Computed values

NaLiS (space group No. 129) was studied in r2SCAN, where its field gradient Vzz (Na) equals 0.077 ×10²¹ V/m², its field gradient's asymmetry (Na) equals 0.00, its quadrupole coupling size (Na) equals 0.194 MHz, its highest NQR line (Na) equals 0.097 MHz, its field gradient Vzz (Li) equals 0.00 ×10²¹ V/m² and its field gradient Vzz (S) equals 0.85 ×10²¹ V/m². Within r2SCAN, LiBeN (space group No. 14) is found to have a field gradient Vzz (Li) of 0.22 ×10²¹ V/m², a field gradient's asymmetry (Li) of 0.84, a quadrupole coupling size (Li) of 0.210 MHz, a highest NQR line (Li) of 0.117 MHz, a field gradient Vzz (Be) of 1.19 ×10²¹ V/m² and a field gradient's asymmetry (Be) of 0.22. Hf3AsN (space group No. 63) was studied in r2SCAN, where its field gradient Vzz (As) equals -6.12 ×10²¹ V/m², its field gradient's asymmetry (As) equals 0.24, its quadrupole coupling size (As) equals 46.0 MHz, its highest NQR line (As) equals 23.2 MHz, its field gradient Vzz (N) equals -2.03 ×10²¹ V/m² and its field gradient's asymmetry (N) equals 0.74. Within r2SCAN, Pd2CuGa6 (space group No. 164) is found to have a field gradient Vzz (Pd) of -2.53 ×10²¹ V/m², a field gradient's asymmetry (Pd) of 0.00, a quadrupole coupling size (Pd) of 40.4 MHz, a highest NQR line (Pd) of 12.1 MHz, a field gradient Vzz (Cu) of 0.85 ×10²¹ V/m² and a field gradient's asymmetry (Cu) of 0.00. Within r2SCAN+rVV10, Cu3SbTe4 (space group No. 31) is found to have a field gradient Vzz (Sb) of -0.98 ×10²¹ V/m², a field gradient's asymmetry (Sb) of 0.34, a quadrupole coupling size (Sb) of 12.8 MHz and a highest NQR line (Sb) of 3.77 MHz. Within r2SCAN+rVV10, C14H9BrOS (space group No. 4) is found to have a field gradient Vzz (O) of 16.9 ×10²¹ V/m², a field gradient's asymmetry (O) of 0.84, a quadrupole coupling size (O) of 10.5 MHz, a highest NQR line (O) of 2.84 MHz, a field gradient Vzz (S) of -23.2 ×10²¹ V/m² and a field gradient's asymmetry (S) of 0.78. Within r2SCAN, Ba2ZnGa2 (space group No. 71) is found to have a field gradient Vzz (Ba) of 3.53 ×10²¹ V/m², a field gradient's asymmetry (Ba) of 0.98, a quadrupole coupling size (Ba) of 20.2 MHz, a highest NQR line (Ba) of 11.6 MHz, a field gradient Vzz (Zn) of -7.46 ×10²¹ V/m² and a field gradient's asymmetry (Zn) of 1. Within r2SCAN, Ti6SiTe2 (space group P-62m) is found to have a field gradient Vzz (Si) of -2.07 ×10²¹ V/m², a field gradient's asymmetry (Si) of 0.00, a field gradient Vzz (Te) of -2.01 ×10²¹ V/m² and a field gradient's asymmetry (Te) of 0.00. Within r2SCAN+U, RaVSi2O7 (space group No. 139) is found to have a field gradient Vzz (Si) of -1.78 ×10²¹ V/m² and a field gradient's asymmetry (Si) of 0.65. La3Co7B2 (space group No. 12) was studied in r2SCAN, where its field gradient Vzz (B) equals -0.34 ×10²¹ V/m², its field gradient's asymmetry (B) equals 0.21, its quadrupole coupling size (B) equals 0.331 MHz and its highest NQR line (B) equals 0.167 MHz. Within r2SCAN, Sc8Fe2Ag (space group No. 44) is found to have a field gradient Vzz (Fe) of -6.40 ×10²¹ V/m², a field gradient's asymmetry (Fe) of 0.30, a field gradient Vzz (Ag) of -6.28 ×10²¹ V/m² and a field gradient's asymmetry (Ag) of 0.15. Ca3Ag2Ga4 (space group No. 12) was studied in r2SCAN, where its field gradient Vzz (Ag) equals 16.0 ×10²¹ V/m² and its field gradient's asymmetry (Ag) equals 0.07.